Computed values

crystal; case; functional; remark; transition level ε(+/0) measured down from the CBM [eV]; transition level ε(0/-) measured down from the CBM [eV]; transition level ε(+/0) measured from the VBM [eV]; transition level ε(0/-) measured from the VBM [eV]
N on O's site in amorphous InGaZnO4 of low density (5.24 g/cm³); at an O site originally bonded to Ga at 1.82 Å, In at 2.15 Å, In at 2.19 Å; DFT-HSE06; "a learned potential made the glass; not checked against measurements, and a related check on crystals missed; a single hole may be bound too weakly; one site in one model"; 1.41; 0.42; 1.14; 2.13